First-principles data

According to mTASK, monoclinic radium sulfide RaS2 (C2/c, no. 15) (remark: doubtful) has a mean electron mass of 0.49 electron masses.